crystal & symmetry & case & method & result \\
\hline
Ti4Rh3 & R-3 & neutral Rh-on-Ti antisite (next to 7 Rh and 1 Ti), 28-atom cell & hybrid DFT (HSE06) & DOS within ~0.4 eV of E$_F$ 0.644 states/eV per atom \\
BSe & R3m & freestanding sheet, 4 layers thick & rVV10 & computed E$_{gap}$ 1.86 eV \\